Computed values

According to HSE, Fe at the Ga position in Ga1 In1 O4 Zn1 (space group No. 10) (ordered cation arrangement, net magnetization 4 μB (q = +1), 5 μB (q = 0)) (remark: such values missed their lab check) has an emission bandwidth at 0 K for electron capture by a center of charge +1 of 0.61 eV.
At the r2SCAN+rVV10 level, Ta(NMe2)5 adsorbed on bare monoclinic HfO2(-111) (not dissociated, surface concentration 0.76E14 cm-2) (remark: partly dissociated, with a bond stretched by over 18%) shows a q_ads (Bader, net) of 0.01 e and a ΔE_vac on adsorption of -1.02 eV.